DFT results

Task: estimate the HSE03+SOC result for the (10-10) LaScPd2Ga2 surface in P-3m1 (11.5 Å thick) (remark: doubtful: it includes the strain energy of another functional's geometry).
Answer: surface energy σ 1.49 J m-2

Q: What does SG4 give for the (10-10) 2H delafossite silver aluminate surface (12.5 Å thick) (remark: doubtful: it includes the strain energy of another functional's geometry)?
A: The surface energy σ is 0.99 J m-2.

Q: What does PBEsol give for the (101) Lu2Cu2In surface in P4/mbm (9.8 Å thick)?
A: The surface energy σ is 1.49 J m-2.

Q: What does PBEsol give for the (110) surface of VNi5 in C2/m (6.3 Å film)?
A: The surface energy σ is 2.94 J m-2.

Task: estimate the HSE06 result for the (100) surface of MgZnO2 in Pmma (10.6 Å film).
Answer: surface energy σ 0.82 J m-2

Q: What does MACE-MPA-0 (machine-learned potential) give for the (010) Pt6Cu5Al surface in Cmmm (5.9 Å thick)?
A: The surface energy σ is 1.64 J m-2.

Q: What does HSE06 give for the (100) surface of BaPdO3 in C2/m (19.5 Å film)?
A: The surface energy σ is 0.42 J m-2.

Q: What does AM05 give for the (101) manganese aluminum surface in I41/amd (6.6 Å thick) (remark: doubtful: it includes the strain energy of another functional's geometry)?
A: The surface energy σ is 2.68 J m-2.

Q: What does HSE06 give for the (101) Ti2Ag surface in I4/mmm (5.6 Å thick) (remark: doubtful: it includes the strain energy of another functional's geometry)?
A: The surface energy σ is 1.99 J m-2.

Q: What does HSE12s give for the (100) surface of Ta4Ga2N in Pbam (3.6 Å film) (remark: doubtful: it includes the strain energy of another functional's geometry)?
A: The surface energy σ is 2.64 J m-2.

Q: What does LDA give for the (11-20) KRhSe2 surface in P-3m1 (9.6 Å thick) (remark: doubtful: it includes the strain energy of another functional's geometry)?
A: The surface energy σ is 0.83 J m-2.

Task: estimate the optPBE-vdW result for the (100) surface of WCo2Ni in I-4m2 (3.5 Å film) (remark: doubtful: it includes the strain energy of another functional's geometry).
Answer: surface energy σ 3.08 J m-2

Q: What does r2SCAN give for the (100) CoPt3Ni2 surface in C2/m (6.5 Å thick)?
A: The surface energy σ is 1.66 J m-2.

Q: What does WC give for the (110) surface of ZnInSn in F-43m (18.6 Å film) (remark: doubtful: it includes the strain energy of another functional's geometry)?
A: The surface energy σ is 0.54 J m-2.

Task: estimate the r2SCAN+D3(BJ) result for the (11-20) surface of AlB2 in P6/mmm (6.0 Å film) (remark: doubtful: it includes the strain energy of another functional's geometry).
Answer: surface energy σ 2.54 J m-2

Q: What does r2SCAN give for the (001) Mg4PdBi surface in C2/c (5.3 Å thick)?
A: The surface energy σ is 0.75 J m-2.

Q: What does r2SCAN+SOC give for the (10-10) surface of La3RhAg2In3 in P-62m (13.0 Å film) (remark: doubtful: it includes the strain energy of another functional's geometry)?
A: The surface energy σ is 0.86 J m-2.

Task: estimate the MACE-MPA-0 (machine-learned potential) result for the (010) Y6As5Bi surface in C2/m (12.4 Å thick).
Answer: surface energy σ 1.39 J m-2

Q: What does r2SCAN give for the (111) Ti6Sn2O surface in Fm-3m (4.8 Å thick)?
A: The surface energy σ is 1.69 J m-2.

Q: What does PET-OMAD-S (machine-learned potential) give for the (100) scandium(III) telluride surface in Fddd (8.1 Å thick)?
A: The surface energy σ is 0.71 J m-2.

Q: What does PET-OMAD-S (machine-learned potential) give for the (11-20) BeCdSSe surface in P3m1 (13.3 Å thick)?
A: The surface energy σ is 0.00 J m-2.

Task: estimate the HSE12 result for the (010) surface of KCl2 in C2/m (4.3 Å film) (remark: doubtful: it includes the strain energy of another functional's geometry).
Answer: surface energy σ 0.22 J m-2

Q: What does HSE06 give for the (11-20) TiCoSi4 surface in R-3m (7.2 Å thick) (remark: doubtful: it includes the strain energy of another functional's geometry)?
A: The surface energy σ is 1.94 J m-2.

Q: What does HSEsol give for the (100) Ir5Pt surface in Cmmm (5.8 Å thick) (remark: doubtful: it includes the strain energy of another functional's geometry)?
A: The surface energy σ is 3.40 J m-2.